First-principles data

Compound & Space group & Case & Theory & Remark & Result \\
\hline
tetragonal AsGa3Sb2 & I-4m2, no. 119 & (100) face, 4.2 Å slab & PBE+D3(BJ) & - & theoretical energy band gap 0.82 eV \\
triclinic AgBi2NaP4Se12 & P1, no. 1 & - & DFT (PBEsol) & doubtful & electron effective mass m* 0.99 m_e \\